| Compound | Case | Theory | Effective coordination number of scandium | Average bond length lav of Sc [Å] | Effective coordination number of hafnium | Average bond length lav of Hf [Å] | Effective coordination number of zirconium | Average bond length lav of Zr [Å] |
|---|---|---|---|---|---|---|---|---|
| monoclinic (P21/c) Hf0.5Zr0.5O2 with Sc on 6.25% of the cation sites and P on 6.25% of the cation sites | stress-free, one quasi-random Hf14Zr14Sc2P2O64 cell | r2SCAN+rVV10 | 5.6 | 2.096 | 6.5 | 2.116 | 6.4 | 2.132 |